First-principles data

Calculations on a (110)-oriented L10 NiFe surface (5.2 Å film) with WC (remark: doubtful: it includes the strain energy of another functional's geometry) yield a γ_surf of 2.75 J/m^2.

With GGA-PBE, we obtain for a (010)-oriented monoclinic niobium(IV) telluride surface (7.2 Å film) a γ_surf of 0.49 J/m^2.

With GGA-PBE, we obtain for NaGeSiN3 (space group Cm) a mean nearest-neighbour (NN) distance of sodium for a coordination number of 4 of 2.465 angstrom.

Calculations on TiGeSi (space group No. 15) with PET-OMAD-S (machine-learned potential) yield a ΔE_f of -0.58 eV/atom.